First-principles data

aqueous cleavage of the B-O bond of [BF3-OSiH3]⁻ (a cluster model of borosilicate glass) by acid hydrolysis with H3O⁺, direct mechanism with no adduct intermediate, 3 additional explicit waters, etchant concentration 1 mol/L by PBE0-D3(BJ)/SMD//B3LYP-D4 (remark: this method missed its lab check) -> Gibbs free energy of the reactant complex relative to the separated reactants at 25 °C 14.7 kJ mol⁻¹, Gibbs free energy of the TS relative to separated reactants, B-O formation with B-O cleavage and H transfer, at 25 °C 108.8 kJ mol⁻¹, relative free energy of the product complex (PC) at 25 °C, with the sum of the isolated reactants set to zero 21.1 kJ mol⁻¹
2HF-mediated cleavage of the Si–N bond in the SiO_xN_y cluster Si(OSiH3)(NH2)2–NHSiH3 in aqueous solution, associative reaction path, 1 M etchant as a preformed complex, 3 added explicit waters by r²SCAN-D4/SMD//B3LYP-D4 (remark: this method missed its lab check) -> Gibbs free energy of the reactant complex relative to the separated reactants at 25 °C -9.8 kJ mol⁻¹, ΔG_TS1 relative to the sum of the isolated reactants (Si–F bond making, T = 25 °C) 6.6 kJ mol⁻¹, Gibbs energy change from the separated reactants to the first intermediate (adduct) at 25 °C -47.6 kJ mol⁻¹, free energy at 25 °C of the second activated complex (2 hydrogen transfers) relative to the sum of the individual reactant free energies -50.5 kJ mol⁻¹, relative Gibbs energy of the adduct INT2 (25 °C, separated reactants as zero) -67.3 kJ mol⁻¹, relative Gibbs energy of the third transition state (Si-O bond formation, 25 °C, separated reactants = 0) -41.9 kJ mol⁻¹